Computed values

Nb2Te(001) slab [P4/nmm, No. 129], top layer Te, then Nb
functional: r2SCAN+rVV10
surface energy: 0.26 J/m2

BiRu2O6(10-11) slab [P-31m, No. 162], top layer O, then O and Ru
functional: r²SCAN
work function: 5.71 eV

Ba3Zr2O7 [I4/mmm, No. 139]
functional: r²SCAN
energy above hull: 0.0 meV/atom
cohesive energy: 6.59 eV/atom
density: 6.08 g/cm³

AgGaS2 [Pna21, No. 33], S monovacancy (V_S), at (0.1, 0.14, 0.61), Wyckoff 4a
functional: HSE06
transition level above valence band (+2/0): 0.96 eV
transition level below conduction band (+2/0): 1.42 eV
transition level above valence band (0/-1): 2.04 eV
transition level below conduction band (0/-1): 0.35 eV
transition level above valence band (-1/-2): 2.36 eV
transition level below conduction band (-1/-2): 0.02 eV